Calculated properties

We ran HSE06 ΔSCF on r2SCAN+rVV10 geometries on a surface N atom (bonded to 3 Ga, and to C of the adsorbate; level with the adsorbate-free surface's top heavy atom) beside intact adsorbed acetic acid on bare GaN(10-10) (coverage 1.01 per nm²) (remark: its lab check passed, but had no case like this; at best metastable, as a reacted form is lower) and found that its N 1s binding energy (referenced to the vacuum level of the adsorbate-free surface, calibrated to one measured line) is 401.95 eV and its ΔBE(N 1s) vs. the substrate peak is 0.16 eV. When a surface N atom (bonded to H and 3 Ti, and to Hf of the adsorbate; 0.1 Å above the adsorbate-free surface's top heavy atom; one of 2 alike) beside the adsorbed product of the step N-H* + HfCl4 → N-HfCl3* + HCl on TiN(111), with a full layer of NH in the places of the next N (coverage 1.08 per nm²) is calculated with r2SCAN ΔSCF on r2SCAN+rVV10 geometries (remark: its lab check passed, but had no case like this; an idealized termination; the product may have lower forms), the N 1s binding energy (referenced to the Fermi level, calibrated to one measured line) is 397.05 eV, the ΔBE(N 1s) vs. the substrate peak is -0.17 eV, the initial-state N 1s chemical shift referenced to the substrate signal is -0.72 eV and the N 1s XPS shift due to final-state effects, measured from the substrate's own peak is 0.55 eV. When a surface N atom (bonded to 2 H and Si, and to Hf of the adsorbate; 0.1 Å above the adsorbate-free surface's top heavy atom) beside the adsorbed product of the step N-Hf(NMe2)3* + NH3 → N-Hf(NH2)(NMe2)2* + HNMe2 (earlier: Hf(NMe2)4 binds at N-H and loses NMe2 as HNMe2) on β-Si3N4(0001) with 6.0 NH2 and 6.0 NH per nm² (coverage 0.67 per nm²) is calculated with PBEsol ΔSCF on r2SCAN+rVV10 geometries (remark: its lab check passed, but had no case like this; the product may have lower forms), the N 1s binding energy (referenced to the vacuum level of the adsorbate-free surface, calibrated to one measured line) is 402.59 eV and the ΔBE(N 1s) vs. the substrate peak is 2.04 eV. We ran HSE06 ΔSCF on r2SCAN+rVV10 geometries on an N atom (in C6H18HfN3; bonded to 2 C and Hf; one of 3 alike) of the adsorbed product of the step O-H* + HfCp(NMe2)3 → O-Hf(NMe2)3* + CpH on α-cristobalite SiO2(101) with 4.9 single silanols per nm² (coverage 0.61 per nm²) (remark: its lab check passed, but had no case like this; the product may have lower forms) and found that its N 1s binding energy (referenced to the vacuum level of the adsorbate-free surface, calibrated to one measured line) is 403.16 eV.